First-principles data

With ωB97X-D3(BJ), we obtain for gaseous ZrEtCl⁻ (doublet, anion of: chloro(ethyl)zirconium) a Zr-C distance (center to ligand) of 2.232 Å, a Zr-Cl distance of 2.424 Å and a C-Zr-Cl angle of 142 degrees.

Calculations on gaseous ZrPhCl3 with PBE0-D3(BJ) yield a Zr-C distance (centre to ligand) of 2.168 Å, a Zr-Cl distance (centre to ligand) of 2.331 Å, an intrinsic atomic orbital charge on the central Zr of 1.30 e and a Bader charge on the central Zr of 2.32 e.